First-principles data

## m-zirconia, complex of an Al atom occupying a Zr lattice site and a C atom occupying an O lattice site (AlZr–CO), charge 0, spin 1/2, on the O site with 3 Zr at a mean 2.09 Å, about C1 symmetry, nucleus: Zr with 7 O at 2.06 to 2.29 Å and 1 C at 2.78 Å, 2.78 Å from the atom with the most spin
PBEsol on HSE06 geometries results
remark: this charge is never the stable one; the isotropic part is numerically unsure by about 3 MHz; the isotropic part lacks core polarization
isotropic ⁹¹Zr hyperfine coupling a: 10.0 MHz

## HfZrO4 (Pc), Al on Zr's site next to W on Hf's site, polar orthorhombic phase, Hf and Zr in alternate (001) planes, charge +2, spin 1/2, about C1 symmetry, nucleus: Zr with 7 O at 2.06 to 2.30 Å, 3.64 Å from the atom with the most spin
r2SCAN on HSE06 geometries results
remark: the isotropic part is numerically unsure by about 3 MHz; the isotropic part lacks core polarization; in a test radical the isotropic part was over 25% off the all-electron value
isotropic ⁹¹Zr hyperfine coupling a: 4.67 MHz